DFT results

trigonal ordered Hf<sub>0.5</sub>Zr<sub>1.5</sub>PbAs (P-3m1), P-3m1 chemical order, 0% hetero-pairs; HSEsol+SOC (remark: doubtful: it includes the strain energy of another functional's geometry); energy relative to the ordered P3m1 structure: 0.799 meV/atom
cubic LiLuNiPb (F-43m), biaxially strained by +1.5% in the (001) plane; DFT-PBEsol (remark: doubtful: the gap is so narrow that the bands may be inverted); average electron effective mass: 0.67 mₑ
MgTi2Pt4Zn (R-3m); MS-PBEl; average DOS within approximately ±0.2 eV of the Fermi level: 0.632 states/eV per atom
TiRu2Ni (P4/mmm); DFT-PBEsol (remark: without LO-TO splitting); highest-frequency Γ mode without LO–TO splitting: 263 cm-1
orthorhombic Zn<sub>3</sub>SeTe<sub>2</sub> (C222); DFT-PBEsol; average electron effective mass: 0.05 mₑ
alpha-NiMoO<sub>4</sub> (C2/m); r2SCAN+rVV10; average electron effective mass: 2.01 mₑ
monoclinic C<sub>4</sub>H<sub>4</sub>O<sub>2</sub> (P2<sub>1</sub>), at 2 GPa; DD-r2SCANH; calculated bandgap energy: 6.76 eV
tetragonal MnCo<sub>3</sub>Ni<sub>12</sub> (P4/mmm); DFT-PBEsol; lattice parameter a: 3.475 Å; lattice parameter c: 13.94 Å; ρ: 9.235 g cm⁻³; ⟨d<sub>NN</sub>⟩: 2.448 Å
tetragonal V<sub>4</sub>Pt<sub>5</sub>Pd (P4/mmm); DFT-PBEsol; B<sub>0</sub>: 263 GPa
Cs2SnCl2At2 (I4/mmm), at 2 GPa; DFT (r2SCAN); V/N: 39.8 Å^3/atom
GeS2 (P42/nmc), at 2 GPa; r2SCAN50; calculated bandgap energy: 5.11 eV [measured: GeS2 (amorphous) at ambient pressure: optical gap 3.15 eV]
Zr5TaRu8Ga2 (P2/m), +2.4% biaxial strain in the (100) plane; DFT (r2SCAN); first-shell Ta bond distance (max.): 2.776 Å; lattice strain Δd/d<sub>0</sub> of the (100) planes: -2.074 %